TM predicts that V2FeS4 [C2/m, no. 12] (remark: doubtful: it includes the strain energy of another functional's geometry) has an alloy formation enthalpy from the C2/m parent compounds V3S4 and Fe3S4 of 29.86 meV atom⁻¹.